Simulation summary

formula	symmetry	theory	calculated Kane energy E$_{P}$ of the lowest direct interband transition [eV]
Ba2TaN3	C2/c	r2SCAN+rVV10	0.37